Within rev-vdW-DF2, the reaction MoO2(acac)2* → MoO2(acac)* + acac* on Mo(321) precovered with 7.8 O per nm² (1.67 nm² cell, acac: acetylacetonate) (remark: this method missed its lab check on clean surfaces' barriers; DFT didn't follow the whole path) is found to have an activation barrier relative to the adsorbed reactant of 0.92 eV and an apparent activation barrier, referenced to the gas-phase reactant of -2.64 eV.
oxygen vacancy near the a-La2O3/a-HfO2 interface (0.4 Å into the amorphous HfO2 from interface 2, at a site bonded to 3 Hf + 1 La) was studied in TASK (remark: one site in one model; not converged with the cell's size; the same calculation in HSE06 missed its lab check), where its effective correlation energy U for defect charge q = 0 equals 0.77 eV and its effective correlation energy U for defect charge q = -1 equals 0.21 eV.
The band of the rock of NH2 bonded to Si (the lower in wavenumber of 2 such; one mode per cell) at the reacting site after the step N-H* + Hf(NMe2)4 → N-Hf(NMe2)3* + HNMe2 on a-Si3N4 with 4.3 NH2 sites/nm² and 4.3 NH sites/nm² (1.2 nm² cell) was studied in PBEsol (remark: not checked against measurements; one small patch, and a learned potential made the glass; the product may have lower forms), where its IR intensity per cell with the field normal to the surface equals 0.9 km/mol.
Within r2SCAN, interstitial phosphorus (P_i) diffusion in Ni2Si (space group Pnma) (at rest P takes a site of Si and pushes that atom out, at the highest saddle for diffusion in three dimensions, P next to 5 Ni and 2 Si) is found to have a d_min(P-Ni) of 2.00 angstrom, a d_min(P-Si) of 2.10 angstrom, a distance from P to the nearest ideal Ni lattice site of 1.39 angstrom and a phosphorus hopping distance of 1.62 angstrom.
Within ωB97M-V//ωB97X-D3(BJ), the gas-phase ion-pair formation e⁻ + W(C2Me2)(CO)5 → W(C2Me2)(CO)4⁻ + CO⁺ + e⁻ (C2Me2: 2-butyne) (remark: not checked against measurements) is found to have a thermochemical threshold at 0 K of 14.04 eV.
the bimolecular gas-phase exchange WH(O)2Cl + AlH3 → WH2(O)2 + AlH2Cl was studied in ωB97M-V//ωB97X-D3(BJ) (remark: not checked against measurements), where its enthalpy change at 298 K from the separated reactants to the singlet activated complex of step 2 of 2 equals -127.8 kJ mol⁻¹.
Within optB86b-vdW on r2SCAN geometries, Ir migration by the interstitial mechanism in CoSi2 (space group Fm-3m) (remark: not checked against measurements) is found to have an Em (3D) of 2.84 eV and a solution energy at the highest saddle point, relative to bulk Ir of 2.34 eV.
gallium interstitial near the heterointerface of an amorphous HfO2 film on amorphous In3GaZn2O8 (0.6 Å into the amorphous In3GaZn2O8 from interface 2, bonded to 6 O at charge +3) was studied in HSE06 (remark: one site in one model), where its net magnetic moment (spin only) in charge state +3 equals 0.00 Bohr magnetons, its nearest-neighbor distance of the Ga atom, to O, charge state +3 equals 1.873 angstrom and its intrinsic atomic orbital charge, Ga atom, q = +3 equals 0.92 e.
wurtzite CdSe (P6₃mc) in which 2.78% of the Se sites hold I, a dopant density of 4.9×10²⁰ cm⁻³ (periodic array of neutral dopants, at the undoped r2SCAN+rVV10 lattice, no spin-orbit coupling) was studied in TASK on r2SCAN geometries (remark: not checked against measurements), where its dopant-induced VB edge shift (host-core reference) equals -0.024 eV, its Bloch spectral weight of the VB edge equals 95 %, its I share of the VB edge equals 0.5 %, its doping-induced conduction band edge shift (aligned at the host cores) equals -0.044 eV, its spectral weight PKm(k) of the conduction band edge state equals 99 % and its I-projected weight of the conduction-band edge equals 0.6 %.
Within r2SCAN, a Ga atom (bonded to 4 O at 1.82 to 1.90 Å) (the higher in coupling of 2 such) in Ga-Zn-O in the amorphous phase (Ga:Zn at. ratio 5:1) (defect-free, quenched sample 5) (remark: such values missed their lab check; a learned potential made the glass) is found to have a ⁷¹Ga NMR quadrupolar coupling parameter C_Q of 18.1 MHz and an EFG asymmetry parameter η of 0.85.
Within r2SCAN, a free-standing (112) nanofilm (thickness 2.97 nm) of Al3Ti (space group I4/mmm) (D022 structure, 13 atomic layers, 300 K, current along [11-1], by projection on atomic spheres) (remark: magnetic here, unlike the bulk, perhaps spuriously; functionals differ widely on its moments) is found to have a G_layer/G_total (ballistic, layer 1 from the top, Al/Ti) of 10.2 %, a G_layer/G_total (ballistic, layer 2 from the top, Al/Ti) of 7.1 %, a G_layer/G_total (ballistic, layer 3 from the top, Al/Ti) of 6.8 %, a G_layer/G_total (ballistic, layer 4 from the top, Al/Ti) of 7.0 %, a G_layer/G_total (ballistic, layer 5 from the top, Al/Ti) of 7.5 % and a G_layer/G_total (ballistic, layer 6 from the top, Al/Ti) of 7.7 %.
Within RPBE on r2SCAN geometries, solute Pd atoms in AlRh (space group Pm-3m) (rich limits set by the pure elements or spontaneous vacancies, ignoring other compounds) (remark: the same calculation in r2SCAN missed its lab check; may not be converged with the cell's size; this route is in doubt) is found to have an activation energy for Al-vacancy-mediated diffusion at equilibrium under Rh-rich conditions, referenced to the most stable site of 2.97 eV and an activation energy for Al-vacancy-mediated diffusion at equilibrium under Al-rich conditions, referenced to the most stable site of 7.10 eV.
An O atom (bonded to 2 Ga and 1 Zn at 1.79 to 2.02 Å) in Ga-Zn-O in the amorphous phase (Ga:Zn at. ratio 2:1) (defect-free, quenched sample 5) was studied in HSE06 on r2SCAN geometries (remark: such values missed their lab check; a learned potential made the glass), where its nuclear quadrupole coupling constant C_Q of ¹⁷O equals 5.68 MHz.
The reaction AlCl3(g) + NH2* → NH(AlCl2)* + HCl(g) (exchange with a surface group; the two bonds swap partners) at a surface In atom on otherwise clean InN(10-10) (a neighbouring N bears H, 1.61 nm² cell) was studied in r2SCAN+rVV10 (remark: the surface rearranged as it relaxed), where its zero-point vibrational energy (ZPVE) correction to the adsorption energy of the reactant before it reacts equals 0.03 eV.
Within harmonic transition-state theory on optB88-vdW//rev-vdW-DF2, the reaction CH3NCCH2* → CH3N* + CH2C* on Al-terminated Ni2Al3(10-11) (remark: the same calculation in rev-vdW-DF2 missed its lab check on barriers; the barrier may be far too high, as the path may not begin at the reactant's lowest pose) is found to have a decadic logarithm of the forward rate coefficient in s⁻¹ at 200 °C of -2.7, a decadic logarithm of the forward rate coefficient in s⁻¹ at 300 °C of 0.1, a decadic logarithm of the forward rate coefficient in s⁻¹ at 400 °C of 2.1, a log10 of the backward rate constant in site⁻¹ s⁻¹ at 300 °C and unit coverages of -5.8 and a log10 of the probability of reaction per surface impingement from the gas at 300 °C of 0.0.
Within one-shot HSE06 on r2SCAN+rVV10 orbitals and geometries, a freestanding (112)-oriented tetragonal HfO2 (P42/nmc) thin film with a thickness of 10 cation layers (indexed on a 3.6 × 3.6 × 5.2 Å cell, bare) (remark: not checked against measurements; it may have no barrier to the lower form; only metastable; the k-mesh can miss a band edge) is found to have a two-surface average ionization energy (IE) of 7.39 eV and an Eea averaged over the two sides of 1.79 eV.